Crystal, Symmetry, Theory, Result
CoPdAs, P4/nmm, r2SCAN meta-GGA, imaginary part of the interband dielectric function at 0.5 eV 36; imaginary part of the interband dielectric function at 0.75 eV 38; imaginary part of the interband dielectric function at 1 eV 33; imaginary part of the interband dielectric function at 1.25 eV 32; imaginary part of the interband dielectric function at 1.5 eV 28; imaginary part of the interband dielectric function at 2 eV 18
YMg11Ag, C2/m, r2SCAN meta-GGA, imaginary part of the interband dielectric function at 0.5 eV 116; imaginary part of the interband dielectric function at 0.75 eV 68; imaginary part of the interband dielectric function at 1 eV 45; imaginary part of the interband dielectric function at 1.25 eV 38; imaginary part of the interband dielectric function at 1.5 eV 34; imaginary part of the interband dielectric function at 2 eV 23
SmRuGe, Pnma, r2SCAN meta-GGA, imaginary part of the interband dielectric function at 0.5 eV 39; imaginary part of the interband dielectric function at 0.75 eV 31; imaginary part of the interband dielectric function at 1 eV 27; imaginary part of the interband dielectric function at 1.25 eV 24; imaginary part of the interband dielectric function at 1.5 eV 25; imaginary part of the interband dielectric function at 2 eV 16
MgAg3Y2Se6, "C2/m, No. 12", r2SCAN meta-GGA, imaginary part of the interband dielectric function at 3 eV 3.9; imaginary part of the interband dielectric function at 5 eV 9.6
Zn2Ni2NbTi2, "R-3m, No. 166", r2SCAN meta-GGA, imaginary part of the interband dielectric function at 0.5 eV 87; imaginary part of the interband dielectric function at 0.75 eV 68; imaginary part of the interband dielectric function at 1 eV 38; imaginary part of the interband dielectric function at 1.25 eV 34; imaginary part of the interband dielectric function at 1.5 eV 28; imaginary part of the interband dielectric function at 2 eV 20
Cu2La, "I4_1/amd, No. 141", r2SCAN meta-GGA, imaginary part of the interband dielectric function at 0.5 eV 86; imaginary part of the interband dielectric function at 0.75 eV 54; imaginary part of the interband dielectric function at 1 eV 35; imaginary part of the interband dielectric function at 1.25 eV 29; imaginary part of the interband dielectric function at 1.5 eV 27; imaginary part of the interband dielectric function at 2 eV 13
Hf2Mo, I4/mmm, r2SCAN meta-GGA, imaginary part of the interband dielectric function at 0.5 eV 42; imaginary part of the interband dielectric function at 0.75 eV 53; imaginary part of the interband dielectric function at 1 eV 34; imaginary part of the interband dielectric function at 1.25 eV 23; imaginary part of the interband dielectric function at 1.5 eV 19; imaginary part of the interband dielectric function at 2 eV 15
Al7Zn2Mo2, "C2/m, No. 12", r2SCAN meta-GGA, imaginary part of the interband dielectric function at 0.5 eV 18; imaginary part of the interband dielectric function at 0.75 eV 14; imaginary part of the interband dielectric function at 1 eV 14; imaginary part of the interband dielectric function at 1.25 eV 19; imaginary part of the interband dielectric function at 1.5 eV 18; imaginary part of the interband dielectric function at 2 eV 16
In3Cu2Ba, "P6/mmm, No. 191", r2SCAN meta-GGA, imaginary part of the interband dielectric function at 3 eV 10; imaginary part of the interband dielectric function at 5 eV 5.2
PtIr3Rh3, "R-3, No. 148", r2SCAN meta-GGA, imaginary part of the interband dielectric function at 3 eV 16; imaginary part of the interband dielectric function at 5 eV 4.0
GaCuPd2, "I4/mmm, No. 139", r2SCAN meta-GGA, imaginary part of the interband dielectric function at 3 eV 8.8; imaginary part of the interband dielectric function at 5 eV 5.5
BaPdZnGa2, I-4m2, r2SCAN meta-GGA, imaginary part of the interband dielectric function at 3 eV 8.0; imaginary part of the interband dielectric function at 5 eV 5.6
WTi3, "P2_1/m, No. 11", r2SCAN meta-GGA, imaginary part of the interband dielectric function at 0.5 eV 96; imaginary part of the interband dielectric function at 0.75 eV 56; imaginary part of the interband dielectric function at 1 eV 38; imaginary part of the interband dielectric function at 1.25 eV 27; imaginary part of the interband dielectric function at 1.5 eV 25; imaginary part of the interband dielectric function at 2 eV 20
Mo5Re24, I-43m, r2SCAN meta-GGA, imaginary part of the interband dielectric function at 0.5 eV 107; imaginary part of the interband dielectric function at 0.75 eV 74; imaginary part of the interband dielectric function at 1 eV 72; imaginary part of the interband dielectric function at 1.25 eV 55; imaginary part of the interband dielectric function at 1.5 eV 42; imaginary part of the interband dielectric function at 2 eV 37
InPd3Ti2, "P-3m1, No. 164", r2SCAN meta-GGA, imaginary part of the interband dielectric function at 0.5 eV 97; imaginary part of the interband dielectric function at 0.75 eV 50; imaginary part of the interband dielectric function at 1 eV 29; imaginary part of the interband dielectric function at 1.25 eV 24; imaginary part of the interband dielectric function at 1.5 eV 20; imaginary part of the interband dielectric function at 2 eV 14
tetragonal Heusler FeRh2Sb, -, r2SCAN meta-GGA, imaginary part of the interband dielectric function at 3 eV 17; imaginary part of the interband dielectric function at 5 eV 7.4